Calculated properties

compound	symmetry	case	method	remark	mean distance from H to 2 Ga neighbours (for the defect's H, 64-site cell, one k-point) [Å]	mean distance from N to 2 Ga neighbours (for the defect's N, 64-site cell, one k-point) [Å]	net spin moment [μB]
zinc-blende GaP	F-43m	N on P's site next to interstitial H, charge -1, C2v symmetry	r2SCAN	the cell may be too small	1.770	1.997	0